DFT results

We ran r2SCAN+rVV10 on C5H9Cl2N3 (P2_1/c) and found that its nearest neighbours (H–N) is 1.02 Å, its nearest neighbours (C–H) is 1.08 Å, its nearest neighbours (C–N) is 1.35 Å and its nearest neighbours (H–Cl) is 1.99 Å.